tetragonal La₂CrO₆ [#121]; DFT (r2SCAN); ρ: 4.98 g/cm^3; formation energy with respect to competing phases: 65 meV atom⁻¹; cohesive energy: 6.13 eV/atom
monoclinic CsBiS₂ [#15]; r2SCAN+rVV10; ρ: 4.64 g/cm^3; formation energy with respect to competing phases: 63 meV atom⁻¹; cohesive energy: 3.24 eV/atom
triclinic Li₃Ni₈Si₄O₂₀ [#2]; r2SCAN+U; ρ: 4.82 g/cm^3; formation energy with respect to competing phases: 49 meV atom⁻¹; total DOS at the Fermi energy: 0.19 per eV per atom
RbMnCl3 [Pm-3m]; r2SCAN+U; ρ: 3.14 g/cm^3; formation energy with respect to competing phases: -7 meV atom⁻¹; vs measured: RbMnCl3 (hexagonal, hexagonal BaTiO3 type, P63/mmc): density 3.1 g/cm³ (immersion)
orthorhombic UReOs [#63], spin-paired calculation; DFT (r2SCAN); ρ: 19.28 g/cm^3; cohesive energy: 7.08 eV/atom; total DOS at the Fermi energy: 1.723 per eV per atom
orthorhombic Tc₄CH [#63]; DFT (r2SCAN); ρ: 10.10 g/cm^3; formation energy with respect to competing phases: 146 meV atom⁻¹; cohesive energy: 5.77 eV/atom; total DOS at the Fermi energy: 0.47 per eV per atom
KLa2IrO6 [P21/c]; DFT (r2SCAN); ρ: 6.70 g/cm^3; formation energy with respect to competing phases: 56 meV atom⁻¹; cohesive energy: 5.71 eV/atom
tetragonal cesium permanganate [#141]; DFT (PBE); ρ: 3.36 g/cm^3; formation energy with respect to competing phases: 5 meV atom⁻¹; cohesive energy: 4.44 eV/atom; vs measured: CsMnO4 (orthorhombic, Pnma): density 3.597 g/cm³
tetragonal KBa₃Ag₄O₈ [#139]; DFT (r2SCAN); ρ: 6.35 g/cm^3; formation energy with respect to competing phases: 34 meV atom⁻¹; cohesive energy: 3.95 eV/atom; total DOS at the Fermi energy: 0.22 per eV per atom
Heusler Ru₂NbGa [#225]; DFT (r2SCAN); ρ: 10.38 g/cm^3; formation energy with respect to competing phases: -202 meV atom⁻¹; cohesive energy: 6.05 eV/atom
orthorhombic Li₂AgF₄ [#41]; DFT (r2SCAN); ρ: 3.69 g/cm^3; cohesive energy: 3.68 eV/atom
cubic BeAlB [#216]; DFT (PBE); ρ: 2.54 g/cm^3; formation energy with respect to competing phases: -24 meV atom⁻¹; cohesive energy: 4.52 eV/atom; total DOS at the Fermi energy: 0.03 per eV per atom
orthorhombic CsCu₅S₃; r2SCAN+rVV10; ρ: 5.55 g/cm^3; formation energy with respect to competing phases: 0 meV atom⁻¹; cohesive energy: 3.89 eV/atom
hexagonal Ti₂Co₃Al [#194]; DFT (r2SCAN); ρ: 6.45 g/cm^3; formation energy with respect to competing phases: 222 meV atom⁻¹; cohesive energy: 4.83 eV/atom; total DOS at the Fermi energy: 1.23 per eV per atom
orthorhombic barium zirconium selenide [#62]; DFT (r2SCAN); ρ: 5.42 g/cm^3; formation energy with respect to competing phases: 22 meV atom⁻¹; cohesive energy: 4.99 eV/atom
tetragonal lutetium oxychloride [#129]; DFT (r2SCAN); ρ: 7.77 g/cm^3; formation energy with respect to competing phases: 69 meV atom⁻¹; cohesive energy: 6.10 eV/atom